Simulation summary

When BaBiO2Cl (Cmcm) is calculated with r2SCAN, the average volume per atom is 22.1 Å³ per atom.